Calculated properties

Within rev-vdW-DF2//r2SCAN+rVV10, Hf(NEtMe)4 adsorbed on Ge(100)-(2×1), with one H on each dimer atom (coverage 0.39 per nm², intact) (remark: not checked against measurements) is found to have an energy of adsorption, negative when adsorption is favorable of -0.67 eV.
Within RPBE//rev-vdW-DF2, the AlH(CH3)* → Al(CH3)* + H* step on the Al-terminated γ-TiAl(110) slab (remark: no saddle, as the path falls straight to the products) is found to have a ΔE_max of the proposed path vs. adsorbed reactant of 0.13 eV.
an extra Ga atom in organosilicate glass (SiCOH) with one methyl group to three Si (Fermi level at mid-gap) was studied in r2SCAN+rVV10 on r2SCAN geometries (remark: not checked against measurements; the glass is a bond-switching model), where its stable charge state q equals 1 e.
Within RPBE, a Σ33 (554) symmetric [1-10] tilt grain boundary in fcc aluminum (remark: not checked against measurements) is found to have a separation energy of 1.22 J m-2.